{"compound": "hydroxylated α-Al2O3(0001), with 15.3 bridging OH per nm²", "system": "ordered monolayer of the silanetriol C11H26O3Si (O-H* + R-Si(OH)3 → O-Si(OH)2R* + H2O, R = undecyl)", "method": "rev-vdW-DF2", "remark": "not checked against measurements; the silanes aren't cross-linked; a small difference, which magnifies errors", "ΔE_rxn per additional molecule for a coverage change from 3.41 to 5.11 nm⁻² (exothermic if negative) [eV]": 0.1}